The reaction O-H* + HfCl4 → O-HfCl3* + HCl at a full inhibitor layer of (dimethylamino)trimethylsilane (bound by SiMe3(NMe2) + H* → SiC3H9* + C2H7N; 2.7 per nm²) on amorphous WO3 with an OH density of 4.1 nm⁻², as a model of native W oxide (cell footprint 1.46 nm²) was studied in HSE06-D3(BJ)//r2SCAN+rVV10 (remark: not checked against measurements; one patch of a glass that a learned potential made), where its reaction energy including product desorption, relative to the separated reactants equals 1.17 eV.

Within RPBE on rescaled PBEsol geometries, the step along [011] on the (100) surface of Al (Fm-3m) (unreconstructed, one layer high, from the vicinal (7 -1 1) surface with terraces 9.9 Å wide) (remark: the same calculation in r2SCAN+rVV10 missed its lab check; not converged with the slab's thickness or the k-mesh) is found to have a step formation energy E_step per unit cell along the step of 86 meV and a step energy per unit length of 29.9 meV/Å.

F diffusing interstitially in Ir (path: the lowest for long-range travel) was studied in GGA-PBEsol, where its migration barrier E_m equals 1.28 eV.

the ring fragment cyclo[CCHCHCHCH] bound to the Si-terminated (111) surface of C54-type TiSi2 was studied in optB88-vdW//rev-vdW-DF2 (remark: the same calculation in rev-vdW-DF2 missed its lab check; the surface itself rearranges), where its formation energy w.r.t. CH4(g) + H2(g) equals 5.58 eV.

SiH3(NSi2H6) adsorbed on amorphous SiO2 with 4.1 OH per nm² (1.45 nm² cell) was studied in r2SCAN+rVV10 (remark: one patch of a glass that a learned potential made; the slab has a lower form), where its closest H···H contact between the adsorbed molecule and the surface equals 1.69 Å and its net molecular charge in the adsorbed state (Bader partitioning) equals 0.06 e.

Within HSE06, the vacancy–B complex (V_C–B_C) in 4H-SiC (P63mc, No. 186) (4H polytype, charge 0, spin 1/2, on the quasi-cubic site of C and the quasi-cubic site of C, about C1 symmetry, nucleus: C with 4 Si at 1.85 to 1.89 Å, 1.85 Å from the atom with the most spin) is found to have a smallest-magnitude principal value of the ¹³C hyperfine tensor of 22.1 MHz, a ¹³C hyperfine tensor eigenvalue with the second-largest absolute value of 22.2 MHz, a largest-magnitude principal component of the carbon-13 HFC tensor of 32.9 MHz and a core-polarization contribution to the ¹³C isotropic hyperfine coupling constant of -3.15 MHz.

an Mg_Ga–O_N complex at the 180° domain wall lying in the (21-30) plane of wurtzite GaN (array of kinks spaced 2.5 cells apart on an IDB*, wall moves as the kinks move, defect of charge 0 with its members at (0.333, 0.667, 0) and (-0.333, 0.333, 0) of the non-polar parent cell, wall area 87 Å²/defect) was studied in r2SCAN on r2SCAN+rVV10 geometries (remark: not checked against measurements), where its overall activation energy for the domain wall to cross the defect, easier direction equals 1.403 eV, its overall migration barrier of the domain wall past the defect in the harder direction equals 1.435 eV and its activation energy for motion of an equal area of pristine domain wall equals 1.135 eV.

Within PBEsol on HSE06 geometries, Sn on In's site with added H (charge +2; 4.4 Å into the amorphous In3GaZn2O8 from the interface; nearest its centre are H at 1.4 Å, Sn at 1.4 Å and O at 1.5 Å) in a stack of amorphous In3GaZn2O8 with an amorphous HfO2 overlayer (remark: atoms' shifts narrowly missed their lab check; one small model of the interface) is found to have a defect-induced initial-state In 3d core-level shift for one atom 3.9 Å from the defect center of 0.62 eV, a defect-induced initial-state In 3d core-level shift for one atom 4.0 Å from the defect center of 0.31 eV, a defect-induced initial-state O 1s core-level shift for one atom 4.3 Å from the defect center of 0.38 eV, a defect-induced initial-state Ga 2p core-level shift for one atom 4.3 Å from the defect center of 0.32 eV and a defect-induced initial-state O 1s core-level shift for one atom 4.4 Å from the defect center of 0.37 eV.

An O atom (of a hydroxyl; neighbours Zn at 2.10 Å (which has 5 O), In at 2.30 Å (5 O), In at 2.47 Å (6 O), In at 2.58 Å (6 O); H at 0.975 Å; 0.97 Å from the defect) at interstitial H (charge -1; as a hydroxyl; nearest metals Zn at 2.3 Å, Ga at 2.5 Å, In at 2.7 Å, In at 2.7 Å and In at 2.7 Å) in amorphous phase of In-Ga-Zn-O with 3:2:1 cation stoichiometry was studied in r2SCAN ΔSCF (remark: a learned potential made the glass; it may ionize in a larger cell; metals trap two of the electrons, and in HSE06 such forms are almost never as stable as charge +1; includes a lasting rearrangement of the glass; without the cell's charged background, about 0.2 eV higher per unit of positive charge), where its O 1s binding energy relative to the average for oxygen in the defect-free film equals 0.41 eV.

Within PBEsol on rescaled r2SCAN geometries, Cl trapped at a vacancy of Al in TiAl3 (I4/mmm) (the lowest of the inequivalent Al sites, Cl next to 4 Ti and 8 Al) (remark: not checked against measurements) is found to have a binding energy of interstitial chlorine to the vacancy excluding ZPE (positive for attraction) of 4.82 eV and a trapping energy of interstitial chlorine at the vacancy (positive if trapping is favourable, including r2SCAN zero-point energy) of 4.84 eV.

Within HSE06-D3(BJ)//r2SCAN+rVV10, the reaction O-H* + Mo(PhEt)2 → O-Mo(PhEt)(PhEt·H)* (Mo(PhEt)2 = bis(ethylbenzene)molybdenum) on hydroxylated (-111) surface of monoclinic ZrO2, with 4.5 bridging OH groups per nm² (cell footprint 1.33 nm²) (remark: not checked against measurements) is found to have a reaction energy to the adsorbed products, relative to the separated reactants of -0.61 eV.

Within HSE06, Ti on the Si site in beta-Si3N4 (charge -1, spin 1/2, about Cs symmetry, nucleus: Si with 4 N at 1.67 to 1.74 Å, 3.13 Å from the atom with the most spin) is found to have a net unpaired spin inside the atomic Voronoi polyhedron of 0.004 electrons, a spin-up minus spin-down s occupation in the atom's PAW sphere of 0.002 electrons and a p-orbital spin population in the atom's PAW sphere of 0.003 electrons.

Within r²SCAN, an O atom (bonded to 1 In, 1 Ga and 1 Zn; to 2 In, 1 Ga and 1 Zn without the defect; 1.93 Å from the defect) at an O vacancy holding two H (charge +2; as one H on metal and a hydroxyl; the missing O was bonded to 2 In and 2 Zn; nearest metals Zn at 1.9 Å, In at 2.2 Å, In at 2.2 Å, Zn at 2.6 Å and Zn at 3.5 Å) in amorphous phase of In-Ga-Zn-O with 2:1:1 cation stoichiometry (remark: not checked against measurements; a learned potential made the glass; without the cell's charged background, about 0.2 eV higher per unit of positive charge; with the core hole its sign may differ) is found to have an O 1s binding energy shift in the initial-state approximation, relative to the O mean in the pristine film of 0.50 eV and an initial-state ΔBE(O 1s) vs. the same atom without the defect of 0.11 eV.

Within B3LYP-D4/C-PCM with no outer waters, [CoCl5(OH)]3− in water (octahedral coordination, spin singlet) (remark: a closed shell was kept, though an open one is lower) is found to have a maximum harmonic frequency ω_max of 3768 cm-1.

the reaction Ti(NH2)Cl3* + H* → Ti(NH2)Cl2* + HCl* on N/Ti-terminated TiN(100) was studied in harmonic transition-state theory on rev-vdW-DF2 (remark: this method missed its lab check on barriers; freeing the products takes more than this barrier; only an estimate, as no saddle converged; a reactant or product has no intact minimum), where its log10 of the forward rate constant in s⁻¹ at 200 °C, per site at unit coverages equals -8.7, its log10 of the forward rate constant in s⁻¹ at 300 °C, per site at unit coverages equals -4.7 and its log10 of the forward rate constant in s⁻¹ at 400 °C, per site at unit coverages equals -1.9.

the gas-phase dissociation Si2Me6 → SiMe2(SiMe3) + CH3 was studied in r2SCAN-D4//ωB97X-D3(BJ) (remark: not checked against measurements), where its bond dissociation energy D_0 equals 3.42 eV.

Within r2SCAN+rVV10, the band of the symmetric stretch of H bonded to two Si (one mode per cell) at the reacting site after the step Si2H6(g) → Si2H5* + H* (at the two atoms of one dimer (bare Si and bare Si)) on clean, 2×1-reconstructed (001) face of silicon (cell covering 2.4 square nanometres) (remark: the product may have lower forms) is found to have a vibrational frequency in the harmonic approximation of 1003 cm-1 and a harmonic frequency of the deuterated isotopologue (D replacing H) of 720 cm-1.

The reaction O-H* + MoO2Cl2 → O-MoO2Cl* + HCl at a full inhibitor layer of butanethiol (bound by BuSH + OH* → C4H9S* + H2O; 3.1 per nm²) on amorphous Ta2O5 with 4.7×10¹⁴ OH/cm² (surface cell area 1.27 nm², p = 10 Pa) was studied in transition-state theory on optB88-vdW//r2SCAN+rVV10 (remark: not checked against measurements; one patch of a glass that a learned potential made; the slab has a lower form; with estimated vibrations), where its log10 of the site-normalized net reaction rate in s⁻¹ at 250 °C, with competing channels neglected equals -1.3, its log10 of the site-normalized net reaction rate in s⁻¹ at 400 °C, with competing channels neglected equals -1.4 and its log10 of the site-normalized net reaction rate in s⁻¹ at 550 °C, with competing channels neglected equals -1.5.

Within rev-vdW-DF2, atomic H adsorbed on Si-terminated tetragonal MoSi2(112) precovered with 9.7 H per nm² (1.24 nm² cell) (remark: the surface itself rearranges) is found to have a nearest-neighbour H_ads–Si_surf distance of 1.56 Å.

Within ωB97M-V/SMD//B3LYP-D4, the Ge-Ge bond-breaking attack of OH⁻(aq) on the Ge(GeH3)(OH)2-GeH3 cluster model of germanium (microsolvated by 3 extra waters, 1 mol/L etchant, associative route) (remark: this method missed its lab check) is found to have an electronic energy of the product complex relative to the isolated reactants of -59.4 kJ mol⁻¹.

The model's 21 Si atoms bonded to four O in the amorphous SiO2 in a stack of SiO2 on the polar faces of 4H-SiC was studied in PBEsol on HSE06 geometries (remark: atoms' shifts narrowly missed their lab check; one small model of the interface; the frozen core made Si's shifts 12% too large in test molecules; includes this model's interface dipole), where its mean initial-state Si 2p binding-energy shift (relative to the mean line inside the 4H-SiC) equals 0.85 eV, its lowest initial-state Si 2p binding-energy shift (relative to the mean line inside the 4H-SiC) equals 0.38 eV and its highest initial-state Si 2p binding-energy shift (relative to the mean line inside the 4H-SiC) equals 1.17 eV.

Within rev-vdW-DF2 on r2SCAN+rVV10 geometries, single Rh atom on freestanding pristine monolayer 1T-PtS2 (remark: the same calculation in r2SCAN+rVV10 missed its lab check; may not be converged) is found to have a saddle-point energy for permeation relative to the free atom of -1.28 eV.

Within GGA-PBEsol, the band of the bend of OH bonded to two Al (the highest in wavenumber of 4 such; one mode per cell) at the reacting site after the step O-H* + MoOCl4 → O-MoOCl3* + HCl on hydroxylated α-Al2O3(0001) with a bridging OH density of 15.3 nm⁻² (cell covering 1.4 square nanometres) (remark: not checked against measurements; the product may have lower forms; rough, from few k-points) is found to have an IR intensity per cell summed over both in-plane directions of 320 km/mol.

(cyclopentadienyl)tris(dimethylamido)hafnium adsorbed on a full inhibitor layer of methanethiol (bound by MeSH + OH* → CH3S* + H2O; 3.3 per nm²) on amorphous HfO2 with 6.7×10¹⁴ OH/cm² (cell footprint 1.19 nm²) was studied in r2SCAN+rVV10 (remark: one patch of a glass that a learned potential made), where its closest H···S contact, H of the molecule to S of an inhibitor equals 2.72 Å, its precursor Hf height above the top non-hydrogen atom of the undisturbed layer equals 1.2 Å and its net molecular charge in the adsorbed state (Bader partitioning) equals 0.00 e.